tetragonal Al4 Rh1 Sc1 Sn1 (No. 123) / rev-vdW-DF2 / density of states within about 0.2 eV of the Fermi level: 0.344 states/eV per atom
orthorhombic La1 Ni1 O3 (No. 74) / DFT-LDA / density of states within about 0.2 eV of the Fermi level: 0.369 states/eV per atom
Ba2Pd6GaAs (R-3m) / DFT-LDA / density of states within about 0.2 eV of the Fermi level: 0.330 states/eV per atom
trigonal F6 Li2 Mo1 (No. 149), -0.5% (0001) biaxial strain / DFT-LDA / density of states within about 0.2 eV of the Fermi level: 0.857 states/eV per atom / spin polarisation near the Fermi level: 100 % / largest spin moment on one atom: 1.613 μB
tetragonal Cr1 Ir6 Sc1 (No. 123), constrained to the TiCrIr6 lattice / DFT (PBEsol) / density of states within about 0.2 eV of the Fermi level: 0.640 states/eV per atom
cubic Cu3 Li1 (No. 221), constrained to the AuCu3 lattice / DFT (r2SCAN) / density of states within about 0.2 eV of the Fermi level: 0.325 states/eV per atom / shear modulus (Hill average): 26.25 GPa / Young's modulus (Hill average): 67.71 GPa / elastic constant C11: 71.75 GPa / elastic constant C12: 44.69 GPa / elastic constant C44: 40.81 GPa
tetragonal Pd2 Pt1 V3 (No. 123), uniaxially strained by +2.4% along [110] / mBEEF / density of states within about 0.2 eV of the Fermi level: 0.753 states/eV per atom
cubic Fe3 V1 (No. 221) / DFT (r2SCAN) (remark: doubtful) / density of states within about 0.2 eV of the Fermi level: 0.972 states/eV per atom / mean Fermi velocity: 2.165 10⁵ m/s / spin polarisation near the Fermi level: -93.71 % / elastic constant C11: -59.72 GPa / elastic constant C12: 267.1 GPa / elastic constant C44: -181.5 GPa
rhombohedral Br6 Ga1 Ti1 (No. 148) / DFT (r2SCAN) / density of states within about 0.2 eV of the Fermi level: 0.299 states/eV per atom
rhombohedral N2 Zn3 (No. 167) / vdW-DF-cx / density of states within about 0.2 eV of the Fermi level: 0.034 states/eV per atom
tetragonal Si2 W3 (No. 127), -1% (001) biaxial strain / DFT (PBEsol) (remark: doubtful) / density of states within about 0.2 eV of the Fermi level: 0.485 states/eV per atom
IrSi (P21/c), +2.4% biaxial strain in the (001) plane, other dimensions held / BEEF-vdW / density of states within about 0.2 eV of the Fermi level: 0.112 states/eV per atom / energy relative to the unstrained cell: 24.38 meV/atom / mean in-plane stress, positive in tension: 10.91 GPa